URu2Si2 (I4/mmm, No. 139) by DFT (PBE) → magnetic moment 0.0 μ_B/atom